Computed values

gaseous Pt2(CO)2Cl4 in the saturated vapor over solid Pt2(CO)2Cl4, molecular solid, P42/m, 2 f.u. per primitive cell by PBE0-D4//rev-vdW-DF2 (remark: the same calculation in rev-vdW-DF2 missed its lab check on differences between like compounds; melting and decomposition are ignored; this method overstates metal-organics' vapor pressures, on average over tenfold) => molar fraction at a saturation vapour pressure of 1 Torr 1